First-principles data

[DFT (r2SCAN)] RbLi2Sb (space group Pmmn): theoretical smallest direct gap = 1.22 eV
[r2SCAN+rVV10] RbCu3Br4 (space group R32): theoretical smallest direct gap = 1.84 eV
[hybrid DFT (HSE06)] Ba2HfS4 (space group I4/mmm): theoretical smallest direct gap = 1.81 eV, D_calc = 5.01 g/cc, decomposition energy (negative if stable) = 2 meV per atom
[hybrid DFT (HSE06)] BaUO2Br6 (space group P1): theoretical smallest direct gap = 2.84 eV